DFT results

The point defect v_Zn in Mg2O3Zn (P-3m1) was studied in r²SCAN with HSE06 band edges, where its (-1/-2) level relative to the valence band maximum equals 1.13 eV and its (-1/-2) level's depth below the conduction band minimum equals 3.84 eV.
The (101) facet of B2CaO4(I) (outermost layer half a layer of O, subsurface BO, O, BO, 2 Ca, BO, O, BO and 2 O, from the bulk band edges) was studied in hybrid DFT (HSE06), where its ionization potential equals 8.18 eV.
Within DFT (r2SCAN), the Hf_La-Hf_La associate in hexagonal La2O3 (P-3m1) is found to have a (+2/0) level relative to the valence band maximum of 3.86 eV.
BaGaN (Pmma) was studied in r²SCAN+rVV10, where its exfoliation energy (E_exf) equals 60.6 meV/Å², its energy per atom required to isolate a layer from the bulk equals 227 meV per atom, its Φ_monolayer equals 2.66 eV, its out-of-plane distance between a layer's outermost nuclei equals 2.89 Å and its bulk interlayer spacing equals 6.04 Å.
The point defect H_i in MgMoO6Sr2 (I4/m) (in the growth that favours it most) was studied in r²SCAN with HSE06 band edges (remark: further charges may be stable), where its defect formation enthalpy with the Fermi energy at midgap equals 0.14 eV.
C on As's site in Ga4AsP3 (P-43m) (in the growth that favours it most) was studied in r²SCAN with HSE06 band edges, where its defect formation enthalpy with the Fermi energy at midgap equals 1.20 eV.
Within DFT (r2SCAN), BLaNNi(110) surface (P4/nmm) (outermost layer LaBN, subsurface Ni) is found to have a vacuum work function of 1.71 eV.
Within DFT (r2SCAN), the (11-1) surface of ZrMo2O8 (C2/c) (ending in 2 O over O) is found to have a surface energy per unit area of 0.62 J m⁻².
Within r²SCAN with HSE06 band edges, the point defect v_O in t-HfO2 (in the growth that favours it most) (remark: further charges may be stable) is found to have a defect formation enthalpy with the Fermi energy at midgap of -1.98 eV.
The point defect Al_Mg in Cd3MgSe4 (P-43m) (in the growth that favours it most) was studied in r²SCAN+rVV10 with HSE06 band edges, where its defect formation enthalpy with the Fermi energy at midgap equals -0.60 eV.
The Ca_Ga-Zn_Ga associate in α-GaN was studied in hybrid DFT (HSE06), where its (-1/-2) level relative to the valence band maximum equals 1.37 eV and its (-1/-2) level's depth below the conduction band minimum equals 1.83 eV.
The point defect Sr_Cs in Cs3IO5 (Cmcm) (site 8e at 0.27 0 0) was studied in r²SCAN with HSE06 band edges, where its number of unpaired electrons in the +1 charge state equals 0.00, its number of unpaired electrons in the 0 charge state equals 1 and its number of unpaired electrons in the -1 charge state equals 0.00.